First-principles data

Within HSE06 on r2SCAN geometries, a Zn atom (bonded to 4 O; 3.81 Å from the defect) at an O vacancy holding one H (charge -1; as H on metal; the missing O was bonded to 1 Ga and 2 Zn; nearest metals Ga at 1.8 Å, Zn at 2.1 Å, In at 2.5 Å, Zn at 3.0 Å and Zn at 3.4 Å) in InGaZnO$_4$ (amorphous) (remark: such values missed their lab check; a learned potential made the glass; metals trap two of the electrons, and in HSE06 such forms are almost never as stable as charge +1; includes a lasting rearrangement of the glass) is found to have a quadrupole coupling C_Q of ⁶⁷Zn of -17.2 MHz.
Within HSE06 on r2SCAN geometries, a Zn atom (with a share of the trapped electrons; neighbours O at 1.95, 2.02 and 2.27 Å; nearest metal In at 2.60 Å; 3.53 Å from the defect) at interstitial H (charge -1; as a hydroxyl; nearest metals Zn at 2.4 Å, Zn at 2.5 Å, Zn at 2.6 Å, Ga at 2.6 Å and Zn at 3.0 Å) in amorphous InGaZnO_x (In/Ga/Zn molar ratio 1/3/6) (remark: such values missed their lab check; a learned potential made the glass; metals trap two of the electrons, and in HSE06 such forms are almost never as stable as charge +1; includes a lasting rearrangement of the glass; the sign means little, as η is near 1) is found to have a quadrupole coupling C_Q of ⁶⁷Zn of -25.5 MHz and a field-gradient asymmetry η of 0.92.
A Zn atom (bonded to 4 O; 3.94 Å from the defect) at an O vacancy holding one H (charge -1; as H on metal; the missing O was bonded to 1 In and 3 Zn; nearest metals In at 1.4 Å, Zn at 1.8 Å, Zn at 2.1 Å, Zn at 2.7 Å and Zn at 3.3 Å) in a-InZnO (In:Zn = 1:3) was studied in HSE06 on r2SCAN geometries (remark: such values missed their lab check; a learned potential made the glass; it may ionize in a larger cell; metals trap two of the electrons, and in HSE06 such forms are almost never as stable as charge +1), where its quadrupole coupling C_Q of ⁶⁷Zn equals 16.6 MHz.
A Zn atom (bonded to 5 O; 3.31 Å from the defect) at an O vacancy holding two H (charge 0; as two H on metals; the missing O was bonded to 2 Ga and 2 Zn; nearest metals Ga at 1.9 Å, Zn at 2.3 Å, Zn at 2.7 Å, Zn at 3.0 Å and Ga at 3.0 Å) in a-GaZnO (Ga:Zn = 1:1) was studied in HSE06 on r2SCAN geometries (remark: such values missed their lab check; a learned potential made the glass), where its quadrupole coupling C_Q of ⁶⁷Zn equals -14.0 MHz.
A Zn atom (bonded to 4 O at 1.91 to 2.09 Å) in amorphous InGaZnO_x (In/Ga/Zn molar ratio 1/1/2) (quenched structure 4, no defects) was studied in LAK on r2SCAN geometries (remark: such values missed their lab check; a learned potential made the glass), where its quadrupole coupling C_Q of ⁶⁷Zn equals 26.7 MHz.
A Zn atom (bonded to 3 O; to 4 O without the defect; 1.66 Å from the defect) at an O vacancy (charge 0; the missing O was bonded to 1 In and 3 Zn; nearest metals Zn at 1.7 Å, Zn at 1.8 Å, Zn at 2.1 Å, In at 2.2 Å and Zn at 2.9 Å) in a-InZnO (In:Zn = 1:5) was studied in LAK on r2SCAN geometries (remark: such values missed their lab check; a learned potential made the glass; it may ionize in a larger cell), where its quadrupole coupling C_Q of ⁶⁷Zn equals -9.2 MHz.
Within r²SCAN, a Zn atom (neighbours O at 1.92, 2.01 and 2.13 Å; H at 1.59 Å; nearest metal Zn at 2.86 Å; 1.59 Å from the defect) at interstitial H (charge -1; as H on metal; nearest metals Zn at 1.6 Å, Zn at 1.7 Å, In at 2.9 Å, In at 3.1 Å and Zn at 3.3 Å) in amorphous In-Ga-Zn oxide (In:Ga:Zn = 2:1:3) (remark: such values missed their lab check; a learned potential made the glass; usually not the lowest form at this charge) is found to have a quadrupole coupling C_Q of ⁶⁷Zn of 25.2 MHz and a field-gradient asymmetry η of 0.79.
Within HSE06 on r2SCAN geometries, a Zn atom (bonded to 5 O at 1.96 to 2.22 Å) in amorphous InGaZnO_x (In/Ga/Zn molar ratio 1/1/4) (quenched structure 3, no defects) (remark: such values missed their lab check; a learned potential made the glass) is found to have a quadrupole coupling C_Q of ⁶⁷Zn of 16.8 MHz.